Task: estimate the HSE06 on r2SCAN geometries result for an O atom (neighbours In at 2.14 Å (which has 4 O), In at 2.28 Å (6 O), In at 2.32 Å (5 O), In at 2.32 Å (6 O); 2.75 Å from the defect) at an O vacancy (charge +1; the missing O was bonded to 2 In and 2 Zn; nearest metals Zn at 2.0 Å, In at 2.1 Å, In at 2.3 Å, Zn at 2.5 Å and In at 3.2 Å) in amorphous indium gallium zinc oxide with an atomic ratio of In:Ga:Zn = 1:1:2 (remark: a learned potential made the glass; this form is never the stable one in HSE06).
Answer: net s spin on the atom (in its PAW sphere) 0.008 electrons and net p spin on the atom (in its PAW sphere) 0.042 electrons

Q: What does LAK on r2SCAN geometries give for an In atom (neighbours O at 2.09, 2.12, 2.12, 2.22, 2.22 and 2.34 Å; nearest metal Ga at 3.13 Å; 4.75 Å from the defect) at an O vacancy (charge +1; the missing O was bonded to 1 In, 1 Ga and 1 Zn; nearest metals Zn at 1.7 Å, Ga at 2.1 Å, In at 2.5 Å, Ga at 3.2 Å and Ga at 3.5 Å) in a-InGaZnO4 model prepared by cooling at 270 K/ps (remark: a learned potential made the glass; this form is never the stable one in HSE06)?
A: The net s spin on the atom (in its PAW sphere) is 0.002 electrons, the net p spin on the atom (in its PAW sphere) is 0.002 electrons and the net d spin on the atom (in its PAW sphere) is 0.001 electrons.

Q: What does LAK on r2SCAN geometries give for an H atom (neighbours Ga at 1.64 Å (which has 3 O), Zn at 1.96 Å (3 O); nearest O at 2.82 and 2.84 Å) at an O vacancy holding one H (charge 0; as H on metal; the missing O was bonded to 2 Ga and 1 Zn; nearest metals Ga at 1.8 Å, Zn at 2.0 Å, Ga at 2.9 Å, Zn at 3.0 Å and Zn at 3.1 Å) in amorphous Ga-Zn oxide (Ga:Zn = 1:1) (remark: a learned potential made the glass; this form is never the stable one in HSE06)?
A: The net s spin on the atom (in its PAW sphere) is 0.005 electrons.

Q: What does LAK on r2SCAN geometries give for a Ga atom (neighbours O at 1.86, 1.92 and 1.94 Å; nearest metal Ga at 3.09 Å; 1.55 Å from the defect) with the most spin in its sphere at an O vacancy (charge +1; the missing O was bonded to 1 In and 2 Ga; nearest metals Ga at 1.5 Å, Ga at 2.5 Å, In at 2.6 Å, In at 3.4 Å and Ga at 3.6 Å) in a-In-Ga-O (cation ratio In:Ga = 1:5) (remark: a learned potential made the glass; this form is never the stable one in HSE06)?
A: The net s spin on the atom (in its PAW sphere) is 0.169 electrons, the net p spin on the atom (in its PAW sphere) is 0.108 electrons and the net d spin on the atom (in its PAW sphere) is 0.003 electrons.